DFT results

Task: estimate the GGA-PBE result for ScAlO3 in R3c, no. 161 (remark: without LO-TO splitting).
Answer: maximum zone-center phonon frequency (no LO-TO splitting) 682 cm^-1

Q: What does GGA-PBEsol give for Sn substituting for Si (site 4 of 4) in Ti3MoSi4 in Pm (12.5% Sn)?
A: The density of states within about 0.4 eV of the Fermi energy is 0.604 states/eV per atom.

Task: estimate the DFT-LDA result for Mn2FeCo3P3 in Amm2, no. 38.
Answer: theoretical energy gap 0.0 eV

Task: estimate the HSE result for a (11-20)-oriented surface of TiSiC2 in P3m1, no. 156 (4.8 Å thin film).
Answer: valence band maximum below the vacuum level 4.4 eV

Q: What does MACE-MPA-0 (machine-learned potential) give for a neutral Si vacancy (V(Si)) (next to 3 Ge, 5 Mo and 2 Si) in Mo3GeSi5 in Fmm2, no. 42 (27-atom simulation cell, with respect to the elemental phases)?
A: The defect formation enthalpy ΔHf is 1.9 eV.

Q: What does r²SCAN give for Si4Ge3Sn in P3m1, no. 156?
A: The density of states within about 0.4 eV of the Fermi energy is 0.062 states/eV per atom.

Q: What does GGA-PBE give for a (110)-oriented surface of GaAs (22.4 Å thin film)?
A: The surface energy per unit area is 0.6 J/m^2.
Experimentally, the (110) surface of GaAs (F-43m) has a surface energy of 0.86 J/m² (zinc-blende, (110) face).

Q: What does GGA-PBEsol give for Ga3AlO6 in Cm?
A: The V/N is 10 Å³/atom.

Task: estimate the r²SCAN+rVV10 result for Sn3Si5 in P-43m, no. 215 (remark: doubtful: it includes the strain energy of another functional's geometry).
Answer: alloy formation energy referenced to the Fd-3m phases of silicon and tin 143.7 meV atom⁻¹

Task: estimate the LAK result for a neutral Ta vacancy (V(Ta)) in HfTa2Ge6 in C222, no. 21 (36-atom simulation cell).
Answer: density of states within about 0.4 eV of the Fermi energy 0.276 states/eV per atom

Q: What does PET-OMat-S (machine-learned potential) give for a neutral N vacancy (V(N)) (site 4 of 6) in Ga2AlN3 in P3m1, no. 156 (48-atom simulation cell, with respect to the elemental phases)?
A: The defect formation enthalpy ΔHf is 4.5 eV.

Task: estimate the HSE result for a (001)-oriented surface of MgO (4.2 Å thin film).
Answer: electron affinity χ 1.7 eV
As measured, MgO (Fm-3m) has an electron affinity of 0.85 eV.